1. hydroxylated hexagonal La2O3(0001) (10.0 OH nm⁻²), reaction O-Hf(C5H5)(NMe2)2* + H2O → O-Hf(C5H5)(NMe2)(OH)* + HNMe2 (co-reactant's ligand exchange; following O-H* + HfCp(NMe2)3 → O-Hf(C5H5)(NMe2)2* + HNMe2; the grafted Hf is bonded to one O and one OH of the surface), 1.20 nm² surface cell: rev-vdW-DF2//r²SCAN+rVV10 (remark: not checked against measurements; includes a rearrangement after desorption; other bonds change too) desorption energy of the volatile product -0.72 eV
2. aqueous-phase deprotonation step [CoCl3(H2O)3] → [CoCl3(OH)(H2O)2]⁻ + H⁺: ωB97M-V/C-PCM//B3LYP-D4 with no outer waters and a literature proton hydration energy (remark: the same calculation in ωB97M-V/SMD missed its lab check; a closed shell was kept, though an open one is lower) acid ionization constant (pK_a) at 25 °C 3.6
3. a-Ga2O3, Ga atom (neighbours O at 1.85, 1.87, 1.95 and 1.96 Å; H at 2.00 Å; nearest metal Ga at 3.12 Å; 1.83 Å from the defect) at an O vacancy holding one H (charge 0; as H on metal; the missing O was bonded to 3 Ga; nearest metals Ga at 1.8 Å, Ga at 2.0 Å, Ga at 2.6 Å, Ga at 2.7 Å and Ga at 3.0 Å): r2SCAN (remark: not checked against measurements; a learned potential made the glass; it may ionize in a larger cell; this method's Ga and In couplings were 30 to 70% too small in two measured radicals; the isotropic part lacks core polarization; this form is never the stable one in HSE06) A_iso(⁶⁹Ga) 299 MHz, smallest-magnitude ⁶⁹Ga A-tensor principal value 293 MHz, intermediate-magnitude ⁶⁹Ga A-tensor principal component 294 MHz, principal ⁶⁹Ga HFCC (largest in magnitude) 310 MHz
4. Ca-doped SrTiO3 perovskite (4 Ca replacing Sr per 8 f.u.), one quasi-random cell, (110) film at -2% biaxial strain, space group Pm, pseudocubic axes a ≤ b, single domain at 0 K and fixed strain: PBEsol (remark: the same calculation in r2SCAN+rVV10 missed its lab check; the perovskite cell's tilts and polarity may come from its cation order; for one orientation of the dopants; the cell is polar, so this may be a frozen ferroelectric's response; omits the quantum motion that keeps real SrTiO3 non-polar) out-of-plane dielectric constant between fields of ±1 MV/cm 116, through-thickness polarization induced by a 1 MV/cm field (polarity with the weaker response) 7.84 μC/cm2, out-of-plane W_st at 1 MV/cm (stiffer field polarity) 3.61 J/cm³